Computed values

At the optB88-vdW level, the (110) surface of chalcopyrite As2SnZn [I-42d, no. 122] (8.3-Å-thick slab) shows an ionization potential of 4.9 eV.
At the PBEsol level, v_O (q = 0) (3-fold site) in HfO8Si2Sn [I-4m2, no. 119] (supercell size: 36 atoms) shows a largest shift of a host atom of 0.538 Å.
According to r²SCAN, a neutral Si vacancy (site 1 of 2) in SnSi3O8 [Immm] (48-atom cell) has a mean outward shift of the defect site's first shell of neighbours of 0.232 Å and a largest shift of a host atom of 0.259 Å.
At the PBEsol level, the (11-20) surface of AuInSe2 [R3m, no. 160] (6.5-Å-thick slab) shows a mean distance to the nearest neighbour of 2.523 Å, a distance between the film's outermost nuclei of 5.014 Å and a shortest distance between two atoms of 2.454 Å.
At the PBE level, Be_Al (next to 1 As and 3 Sb) in Al2AsSb [R3m, no. 160] (substitution level 1/14) shows a calculated widest gap near the Fermi level of 0.545 eV and a calculated gap between filled and empty levels of 0.000 eV.
According to PBEsol, the (010) surface of BaPbSn2S4 [C2/m] (8.4 Å film) has an electron affinity of 2.6 eV.
According to SCAN, a neutral Nb interstitial in YScNb2O8 [P2] (24-atom cell, from the pure elements) (remark: doubtful: it includes the strain energy of another functional's geometry) has a formation energy of 3.7 eV.
At the rev-vdW-DF2 level, KSnAs [P63mc] shows a formation energy of -0.4 eV/atom.
According to PBEsol, the (010) surface of AuCuSn2 [Imm2, no. 44] (10.5-Å-thick slab) has a calculated band gap of 0.0 eV.
At the HSE06 level, the (100) surface of LaSi2TaO8 [I-4m2] (6.9 Å film) shows a calculated smallest direct gap of 4.824 eV.
According to TPSS, a neutral N-on-C antisite in Hf2CN [R-3m] (28-atom cell) has a density of states within about 0.4 eV of the Fermi level of 0.232 states/eV per atom.
At the PBEsol level, P_Ti (q = 0) in a sheet of BrPTi (supercell size: 36 atoms) (remark: doubtful) shows a work function of 4.6 eV.
At the LDA level, Ga_Mn in FeH4MnO4 [P2/m, no. 10] (substitution level 1/4) (remark: not the ground state) shows a calculated widest gap near the Fermi level of 0.438 eV and a calculated gap between filled and empty levels of 0.000 eV.
At the PET-OMat-S (machine-learned potential) level, Ag2Au3Bi [R32, no. 155] shows a shear modulus (Hill average) of 20.74 GPa, a Young's modulus (Hill average) of 57.90 GPa, an elastic constant C11 of 104.5 GPa, an elastic constant C12 of 75.63 GPa, an elastic constant C13 of 88.03 GPa and an elastic constant C33 of 143.6 GPa.
At the PBE level, GaIn5P6 [P31m, no. 157] shows a formation energy of -0.3 eV/atom.
At the LDA level, N_O (site 1 of 4) in CdCuMg4O6 [P2/m, no. 10] (N doping level: 16.7%) (remark: doubtful: the moment doesn't fit the electron count, so bands are partly filled on this k-mesh) shows a net spin moment of the cell of 0.875 μB and a largest spin moment on one atom of 0.325 μB.
According to MACE-MPA-0 (machine-learned potential), LuO7Si2Y [C2, no. 5] has a transverse speed of sound in a polycrystal of 3.571 km/s and an elastic Debye temperature of 504.5 K.
According to PBEsol, Cd2Se3TeZn2 [R3m, no. 160] (remark: doubtful: the cell and its end members may not have kept one structure) has an energy of mixing from CdZnSe2 and CdZnTe2 in the R3m structure of 0.566 meV/atom.
At the PBEsol level, As2Ga2HfTi [C2, no. 5] shows a lowest optical phonon at the zone centre (negative if imaginary) of 79.06 cm⁻¹.
According to revPBE, the (11-20) surface of ZrMoN2 [P-6m2] (7.3 Å film) has a density of states within about 0.2 eV of the Fermi level of 0.434 states/eV per atom.
According to PBEsol, the (010) surface of HfO4Sn [P21/m, no. 11] (3.5-Å-thick slab) has a surface energy of 1.0 J/m2.
At the MACE-MPA-0 (machine-learned potential) level, PtSeTe [P3m1, no. 156] shows a volume of 24 Å³/atom.
According to PBE, the (010) surface of InGa2As3 [Imm2] (18.7 Å film) has an ionization potential of 4.9 eV.
According to r²SCAN+D3(BJ), Ge2Sn3 [C2/m, no. 12] has a density of states within about 0.4 eV of the Fermi level of 0.049 states/eV per atom.
At the PBE level, InO3Sc [R-3, no. 148] shows a volume of 13 Å³/atom.
According to SevenNet-0 (machine-learned potential), the (101) surface of AuTl2 [I4/mcm, no. 140] (6.8-Å-thick slab) has a surface energy of 0.2 J/m2.
According to PBEsol, the (11-20) surface of AlCu [R-3m, no. 166] (9.6-Å-thick slab) has a density of states within about 0.2 eV of the Fermi level of 0.387 states/eV per atom.
At the SevenNet-l3i5 (machine-learned potential) level, Pb3S4Sn [Pm-3m, no. 221] shows a highest zone-centre vibration of the computed cell of 109.7 cm⁻¹.
According to WC, the (11-20) surface of AuCoSi4 [R-3m, no. 166] (7.8-Å-thick slab) (remark: doubtful: it includes the strain energy of another functional's geometry) has a surface energy of 1.2 J/m2.
At the PBEsol level, a 2D sheet of C2P2Te shows a work function of 5.2 eV.
According to PBE+D3, a sheet of Sb2SeTe2 [R3m] (1 layer) (remark: doubtful) has an electron affinity of 4.6 eV.
According to PBEsol, Sb_Te in a sheet of MoSTe (substitution level 1/12) (remark: doubtful) has a work function of 5.7 eV.